hybrid DFT (HSE06) run on InAl₅P₃Sb₃ [P3m1] finished: calculated minimum direct band gap = 0.289 eV
hybrid DFT (HSE06) run on SiSn [R-3m] finished: calculated minimum direct band gap = 0.936 eV